Calculated properties

Cu (Fm-3m), Mn-Ti pair (Mn on Cu's site and Ti on Cu's site), 108-site supercell, 4.40 Å apart, on lattice sites 4.37 Å apart, sharing 2 host neighbours | r2SCAN meta-GGA | relaxation volume difference ΔΩ_rel (pair minus sum of isolated defects) -0.2 Å³ | maximum displacement d_max of the host atoms 0.05 Å | net Bader charge of manganese 0.72 e | shortest manganese-copper distance 2.55 Å | offset Δr(Mn) from the lattice site 0.02 Å | net Bader charge of titanium 1.38 e
Ir (Fm-3m), Ru-O pair (Ru on Ir's site and O off-centre on a vacant Ir site), 108-site supercell, 4.30 Å apart, on lattice sites 4.72 Å apart, sharing 1 host neighbour, O beside 3 Ir | r2SCAN meta-GGA | relaxation volume difference ΔΩ_rel (pair minus sum of isolated defects) 0.0 Å³ | maximum displacement d_max of the host atoms 0.11 Å | net Bader charge of ruthenium 0.38 e | shortest ruthenium-iridium distance 2.63 Å | offset Δr(Ru) from the lattice site 0.00 Å | net Bader charge of oxygen -0.79 e
Ru (P6_3/mmc), Si-F pair (Si on Ru's site and F off-centre on a vacant Ru site), 96-site supercell, 2.38 Å apart, on lattice sites 2.65 Å apart, sharing no host neighbours, F beside 2 Ru | r2SCAN meta-GGA | relaxation volume difference ΔΩ_rel (pair minus sum of isolated defects) 0.2 Å³ | maximum displacement d_max of the host atoms 0.07 Å | net Bader charge of silicon 0.49 e | shortest silicon-ruthenium distance 2.52 Å | offset Δr(Si) from the lattice site 0.29 Å | net Bader charge of fluorine -0.70 e